{"formula": "L10 CuPd", "sg": "P4/mmm", "xc": "MEAM (force field)", "remark": "doubtful: the cell and its end members may not have kept one structure", "alloy formation energy referenced to the Fm-3m phases of palladium and copper [meV/atom]": -162.0}